Simulation summary

NbW3Si8 [Cmmm] (+1% uniaxial strain along [010]) was studied in MACE-MPA-0 (machine-learned potential), where its E(ε) − E(0) equals 2.398 meV/atom and its applied uniaxial stress (σ > 0 for tension) equals 5.591 GPa.

Within rev-vdW-DF2, ReMoS₃Se [Pmm2, no. 25] (uniaxially strained by +1.6% along [010], zero transverse strain) is found to have an electronic density of states near the Fermi level (within about 0.4 eV) of 0.439 states/eV per atom, an E(ε) − E(0) of 0.576 meV/atom and an applied uniaxial stress (σ > 0 for tension) of 0.787 GPa.

ordered AlSb₀.₅As₀.₅ [Ima2, no. 46] was studied in GGA-PBEsol, where its electron effective mass m* equals 0.12 m_0.

Within GGA-PBE, Mo₂WN₃ [P6̄m2, no. 187] (remark: doubtful: the average over energy may be far from the value at the Fermi level itself, and can even change the other way) is found to have an electronic density of states near the Fermi level (within about 0.4 eV) of 0.452 states/eV per atom.